DFT results

UOS [P4/nmm], As substituting for S, 1 in 8 / hybrid DFT (HSE06) (remark: doubtful: it includes the strain energy of another functional's geometry) / ΔE$_{sub}$ 3.21 eV
rock-salt strontium polonide, (001) surface plane, 16.9 Å thick layer / DFT (LDA) / calculated smallest valence-to-conduction band gap at the same k-point 1.614 eV
C$_3$SiTiW [#156], (11$\bar{2}$0) surface plane, 7.9 Å thick layer / DFT-PBEsol / DOS near E$_F$ (about ±0.2 eV) 0.336 states/eV per atom
Ti5Si4 [P41212], As substituting for Si (site 2 of 2), 1 in 16 / DFT-PBEsol / DOS near E$_F$ (about ±0.4 eV) 0.601 states/eV per atom